Calculated properties

When SrSc4Pd5 [P4/mmm] is calculated with r2SCAN meta-GGA, the shortest Sc–Pd bond length is 2.75 Å and the shortest Sr–Pd bond length is 3.30 Å. We ran r²SCAN+rVV10 on triclinic C₁₄H₈Br₆ [No. 2] and found that its shortest C–H bond length is 1.08 Å, its shortest C–C distance is 1.37 Å and its shortest C–Br bond length is 1.89 Å. We ran r²SCAN+rVV10 on orthorhombic CeTe₂Se [No. 63] and found that its shortest Ce–Se bond length is 2.99 Å and its shortest Te–Te distance is 3.04 Å. When orthorhombic NaSrSn₂ [No. 63] is calculated with r2SCAN meta-GGA, the shortest Sn–Sn distance is 2.86 Å, the shortest Na–Sn bond length is 3.33 Å and the shortest Sr–Sn bond length is 3.44 Å. When trigonal NaRhTe₂ [No. 164] is calculated with r²SCAN+rVV10, the shortest Rh–Te bond length is 2.68 Å and the shortest Na–Te bond length is 3.18 Å. When orthorhombic Li₂TaN₂F [No. 59] is calculated with r2SCAN meta-GGA, the shortest Ta–N bond length is 1.98 Å and the shortest Li–F bond length is 2.03 Å. When V(CO3)2 [P-1] is calculated with r²SCAN+U+rVV10, the shortest C–O bond length is 1.26 Å and the shortest V–O bond length is 1.87 Å. When CsScSe2 [R-3m] is calculated with r²SCAN+rVV10, the shortest Sc–Se bond length is 2.74 Å and the shortest Cs–Se bond length is 3.52 Å.